Crystal	Symmetry	System	Functional	Calculated band gap [eV]
ScCo₂Ga	Cmcm	keeping the ScPt₂Ga lattice	PBEsol	0.0
MgGeSbAs	Ama2	C2 ordering, 58% unlike pairs	OFR2	0.0